Computed values

MgP2O6 in C2/c
functional: DFT (PBE)
mean Mg-site bond distance (CN = 4): 2.056 Å

MgO6Sn5 in Pm
functional: r2SCAN+D3(BJ)
mean Mg-site bond distance (CN = 4): 1.992 Å

HgMgS2Se2Sn in C2
functional: DFT (PBEsol)
mean Mg-site bond distance (CN = 4): 2.520 Å